Calculated properties

At the r2SCAN level, $\mathrm{V_{Pd}}^{0}$ in rhombohedral Au1 Bi4 Pd2 (#166) (28-atom cell) shows a mean radial displacement of the defect's first coordination shell (positive outward) of -0.046 Å and a maximum host-atom displacement of 0.135 Å.

According to r2SCAN, a freestanding sheet of monoclinic Nb1 S10 W4 (#8) (2 layers) has an electron work function of 5.88 eV.

At the HSE06 level, a thin (100)-oriented layer of Ca1 Cu1 P2 (about 10 Å thick (on the ordered crystal's own axes), with Y for the outermost Ca) shows an electron work function of 4.36 eV.

According to HSE06, triclinic Cl3 H1 Mn1 (#2) (remark: not the ground state) has a magnetic moment of 1.00 μB per atom.

At the r2SCAN level, $\mathrm{Si_{Ge}}$ (site 2 of 2) in monoclinic Ge3 Hf1 O8 (#10) (1 in 12) (remark: doubtful: two programs disagree under PBEsol) shows a substitution energy of -2.69 eV.

At the r2SCAN level, $\mathrm{Mg_{Au}}$ in tetragonal Au2 Ti1 (#139) (1 in 18) shows a substitution energy of 0.66 eV.

According to r2SCAN, orthorhombic Al11 In1 P2 Sb10 (#38) has a volume per atom of 28.3 Å³/atom.

According to PBEsol, the (11-20) surface of CsIBr2 (R-3m) (16.1 Å film) has an ionization potential of 5.77 eV.

At the MS2 level, Cd4HgS5 (Imm2) shows a hole effective mass (harmonic mean over directions) of 0.307 m0.

According to PET-MAD-S 1.6 (machine-learned potential), the (100) face of tetragonal Al2 La1 Pd5 (#139) (10.4 Å film) has a surface formation energy of 1.46 J/m2.

According to PBEsol, the (100) face of tetragonal In1 Li2 Sb1 Se4 (#119) (11.1 Å film) has an electron work function of 4.75 eV.

According to HSE06, the (11-20) surface of TaSnSe2 (P63/mmc) (6.8 Å film) (remark: doubtful: it includes the strain energy of another functional's geometry) has a surface formation energy of 0.83 J/m2.

At the HSE06 level, the (010) face of monoclinic Hf1 Nb2 Sn1 (#11) (7.2 Å film) (remark: doubtful: it includes the strain energy of another functional's geometry) shows a surface formation energy of 2.17 J/m2.

At the HSE06 level, the (001) surface of Nb5Ru6Pt (Immm) (19.0 Å film) (remark: doubtful: it includes the strain energy of another functional's geometry) shows a surface formation energy of 2.81 J/m2.

According to r2SCAN+D3(BJ)-ATM, the (11-20) face of rhombohedral ordered Mg$_{0.5}$Cd$_{0.5}$Se$_{0.5}$Te$_{0.5}$ (#160) (4.4 Å film) has an electron affinity (EA) of 3.15 eV.

According to PBEsol, the (11-20) face of rhombohedral N1 Pd1 Ti2 (#166) (7.3 Å film) has a near-Fermi-level density of states (DOS, window half-width ≈ 0.2 eV) of 0.737 states/eV per atom.